Calculated properties

Within r2SCAN with spin–orbit coupling, n-type carriers in CdHgTe2 (R3m, no. 160) (remark: The undoped crystal's own electrons and holes change the coefficient by 10 μV/K or more up to 10¹⁸ per cm³ at 600 K and up to 10¹⁹ at 900 K, and the second set's often at heavier doping and lower temperature too. Those values hang on the gap, and on giving electrons and holes the same relaxation time. r2SCAN can close a real gap. HSE06 gives these bands a gap of 0.32 eV) is found to have a (S²σ/τ)_max at room temperature of 0.50 ×10¹⁰ W/(m K² s), a (S²σ/τ)_max at T = 600 K of 1.9 ×10¹⁰ W/(m K² s) and a (S²σ/τ)_max at T = 900 K of 3.9 ×10¹⁰ W/(m K² s).

Within DFT (r2SCAN), thallium trifluoride (TlF3) (Pnma, no. 62) is found to have a mean force-constant self-term for Tl of 244 N/m and a mean force-constant self-term for F of 98 N/m.

Within r2SCAN+rVV10, δ-GaSe (P63mc) (at 300 K) is found to have a median phonon group velocity (heat-carrying modes, κ_max direction) of 1.7 km s⁻¹ and a median τ_ph (heat carriers, highest-κ direction) of 47 ps.

Within r2SCAN with spin–orbit coupling, CuInS3Sr (P2_1/m, no. 11) (remark: The undoped crystal's own electrons and holes change the coefficient by 10 μV/K or more up to 10¹⁸ per cm³ at 900 K, and the second set's often at heavier doping and lower temperature too. Those values hang on the gap, and on giving electrons and holes the same relaxation time. r2SCAN usually makes a gap too narrow. HSE06 gives these bands a gap of 1.67 eV) is found to have a Seebeck coefficient along the most conductive principal axis at 600 K without doping of -103 uV/K, a Seebeck coefficient along the most conductive principal axis at 900 K without doping of -23 uV/K, a 600 K undoped thermopower along the axis of second-highest σ of -893 uV/K, a 900 K undoped thermopower along the axis of second-highest σ of -657 uV/K, a Seebeck coeff. (intrinsic, 3rd most conductive direction, 600 K) of -867 uV/K and a Seebeck coeff. (intrinsic, 3rd most conductive direction, 900 K) of -655 uV/K.